{"formula": "addition OsO₄(g) + SiH₂Cl₂(g) → OsO₃(SiH₂ClO)Cl(g)", "xc": "ωB97M-V//ωB97X-D3(BJ)", "remark": "not checked against measurements", "enthalpy change of the reaction at 298 K [kJ/mol]": 62.0, "reaction Gibbs free energy (T = 100 °C, p = 1 bar) [kJ/mol]": 118.5, "reaction Gibbs free energy (T = 200 °C, p = 1 bar) [kJ/mol]": 134.6, "reaction Gibbs free energy (T = 300 °C, p = 1 bar) [kJ/mol]": 150.8, "reaction Gibbs free energy (T = 400 °C, p = 1 bar) [kJ/mol]": 166.9}
{"formula": "BPSG with an atomic ratio B:P:Si = 3:2:14 (modeled as Si₂₈B₆P₄O₇₅)", "case": "reaction P-O + H2S → P-SH + H-O of one molecule with one P-O bond, at one 1.58 Å bond chosen for a low-energy saddle point, where the P under attack has 4 O neighbours and the leaving O has 1 P and 1 Si, its other bond lying at 131° to this one", "xc": "r²SCAN+rVV10", "remark": "this method missed its lab check on reaction energies; the glass is a bond-switching model", "reaction energy relative to the gas-phase molecule and the pristine glass (negative = exothermic) [eV]": 0.02}
{"formula": "zinc-blende BN", "case": "boron monovacancy complexed with a carbon-on-nitrogen substitution (VB–CN), charge -1, spin 1/2, about Cs symmetry, nucleus: B with 4 N at 1.50 to 1.58 Å, 1.5 Å from the atom with the most spin, mean of 2 alike", "xc": "r²SCAN on HSE06 geometries", "nuclear quadrupole coupling constant of ¹¹B [MHz]": -0.69, "local spin population from Voronoi analysis [electrons]": -0.007}
{"formula": "the aqueous cleavage of the Si-H bond of SiF3-H by NH2O⁻", "case": "3 further explicit waters, etchant at 1 mol/L, associative path", "xc": "ωB97M-V/SMD//B3LYP-D4", "remark": "this method missed its lab check", "reactant-complex free energy at 25 °C, referenced to the free reactants [kJ/mol]": 35.2, "relative free energy ΔG of the adduct IM1 at 25 °C (separated reactants taken as zero) [kJ/mol]": -73.4, "Gibbs energy of the Si–O bond-forming transition state (TS2) at 25 °C measured from the reactants at infinite separation [kJ/mol]": -53.9, "relative free energy at 25 °C of the adduct formed as the second intermediate, with the sum of the isolated reactants set to zero [kJ/mol]": -54.0, "Gibbs free energy of TS3 (H transfer) relative to the separated reactants at 25 °C [kJ/mol]": -51.8, "Gibbs energy ΔG at 25 °C of the third intermediate (an adduct) referenced to infinitely separated reactants [kJ/mol]": -70.7}
{"formula": "monoclinic HfO₂", "case": "interstitial hydrogen complexed with a calcium-on-hafnium substitution (Hᵢ–Ca_Hf), charge 0, spin 1/2, about C1 symmetry, nucleus: Hf with 7 O at 2.04 to 2.24 Å, 3.45 Å from the atom with the most spin, mean of 2 alike", "xc": "HSE", "remark": "this charge is never the stable one", "local spin population from Voronoi analysis [electrons]": -0.003, "N_d↑ − N_d↓ in the atom's PAW sphere [electrons]": -0.004}
{"formula": "polar orthorhombic (Pca21) HfO2 with Ca on 3.12% of the cation sites and Nb on 6.25% of the cation sites", "case": "stress-free, one quasi-random Hf29Nb2CaO64 cell, uniform polarization reversal with oxygen crossing the cation planes, through Pbcm", "xc": "r²SCAN+rVV10", "mean anion displacement relative to the cations [Å]": 0.687, "average dynamical charge per anion along the switching path [e]": -2.03}
{"formula": "amorphous Ta₂O₅ surface at a coverage of 4.7 OH per nm²", "case": "Hf atom (in C7H12HfNO; bonded to N, O and 5 C, and to 2 O of the surface) of the adsorbed product of the step O-Hf(C5H5)(NMe2)2* + H2O → O-Hf(C5H5)(NMe2)(OH)* + HNMe2 (earlier: HfCp(NMe2)3 binds at O-H and loses NMe2 as HNMe2), θ = 0.79 nm⁻²", "xc": "PBEsol ΔSCF on r²SCAN+rVV10 geometries", "remark": "not checked against measurements; one small patch, and a learned potential made the glass; the surface is metastable, as it has a lower form; the product may have lower forms; less sure for a transition metal in a compound", "core-level shift (CLS) of Hf 4f7/2 referenced to Hf with 3 N and 5 C bonded neighbors in the isolated HfCp(NMe2)3 molecule [eV]": 0.60}
{"formula": "amorphous Ga-Zn-O with Ga:Zn = 1:1", "case": "Zn atom (neighbours O at 1.88, 1.95, 2.03 and 2.10 Å; nearest metal Zn at 2.88 Å), quenched structure 8, no defects", "xc": "HSE06 ΔSCF on r²SCAN geometries", "remark": "not checked against measurements; a learned potential made the glass", "Zn 2p core-level shift (CLS) from the mean Zn binding energy in the pristine film [eV]": -0.05}
{"formula": "amorphous In-Ga-O with In:Ga = 2:1", "case": "In atom (bonded to 5 O at 2.05 to 2.29 Å), quenched structure 8, no defects", "xc": "HSE06 on r²SCAN geometries", "remark": "such values missed their lab check, which had only other elements; a learned potential made the glass", "C_Q(¹¹⁵In) [MHz]": -265}
{"formula": "hydroxylated (101) face of α-cristobalite SiO₂ with 4.9 OH nm⁻² present as single silanols", "case": "gain peak (mostly the Si-O stretch of O bonded to Al and Si) in the infrared difference spectrum (after less before, reacting groups only, field normal to the surface, 20 cm-1 line width) of the step Al-O-H* + HfCl4 → Al-O-HfCl3* + HCl (earlier: AlMe3 monomer binds at O-H and loses Me as CH4, then H2O replaces the grafted group's Me with OH, releasing CH4 (twice)), slab model with a cell area of 1.6 nm²", "xc": "r²SCAN+rVV10", "remark": "such values missed their lab check in r2SCAN+rVV10; the product may have lower forms", "harmonic frequency ω [cm^-1]": 1128}
{"formula": "Pt diffusion along the coincidence interface of Cu(111) with bcc Ta(110)", "case": "matched at 14:10 surface cells, rotated by 10.2°, Ta strained by 3.1% and -2.7%", "xc": "GGA-PBEsol", "remark": "the same calculation in r2SCAN missed its lab check; an idealized interface", "E_segr vs the solute in its ground-state site in bulk Cu (<0 = bound) [eV]": -0.73}
{"formula": "amorphous Ga-Zn-O with Ga:Zn = 1:2", "case": "Zn atom (bonded to 4 O; 3.55 Å from the defect) at an O vacancy holding one H (charge +1; as H on metal; the missing O was bonded to 1 Ga and 2 Zn; nearest metals Ga at 1.7 Å, Zn at 2.0 Å, Zn at 2.1 Å, Ga at 3.0 Å and Zn at 3.4 Å)", "xc": "r²SCAN", "remark": "not checked against measurements; a learned potential made the glass; without the cell's charged background, about 0.2 eV higher per unit of positive charge; with the core hole its sign may differ", "initial-state Zn 1s core-level binding energy shift relative to the Zn average in the defect-free film [eV]": -0.32, "initial-state zinc 1s core-electron binding energy minus that of the same atom without the defect [eV]": 0.09}
{"formula": "anatase TiO₂/SnO₂ (001) superlattice", "case": "period of 5 + 1 cation planes, relaxed to zero stress", "xc": "DFT-LDA", "remark": "not checked against measurements", "energy relative to 0.833 anatase TiO2 + 0.167 rutile SnO2 [meV per formula unit]": 89.7}
{"formula": "Ge(100)-(2×1), with one OH and one H on each dimer, and every OH on the same side of the row", "case": "surface O atom (bonded to Ge, and to Si of the adsorbate; 0.1 Å above the adsorbate-free surface's top heavy atom) beside the adsorbed product of the step O-H* + SiH2Cl2 → O-SiH2Cl* + HCl, coverage 0.78 per nm²", "xc": "r²SCAN on r²SCAN+rVV10 geometries", "remark": "the product may have lower forms", "O Bader charge (ground state) [e]": -1.45, "Bader atomic charge q(O) in the core-hole final state, hole charge counted [e]": -0.86}
{"formula": "wurtzite-type AlN with calcium substituted on 16.7% and hafnium on 16.7% of the cation sites", "case": "(0001) film, in-plane biaxial strain -3%, a single quasi-random Al₃₂Ca₈Hf₈N₄₈ configuration, best (lowest) unconstrained path found for reversing P in 48 f.u.", "xc": "r²SCAN", "remark": "not checked against measurements", "energy barrier to polarisation reversal, ΔE_b [meV per formula unit]": 55.7}
{"formula": "amorphous In-Zn-O with In:Zn = 1:1", "case": "O atom (bonded to 3 In and 1 Zn; 3.59 Å from the defect) at interstitial H (charge +1; as a hydroxyl; nearest metals Zn at 2.5 Å, Zn at 2.6 Å, Zn at 2.6 Å, In at 2.6 Å and In at 2.8 Å)", "xc": "LAK on r²SCAN geometries", "remark": "such values missed their lab check; a learned potential made the glass; the sign means little, as η is near 1", "¹⁷O quadrupolar coupling constant C_Q [MHz]": -2.22}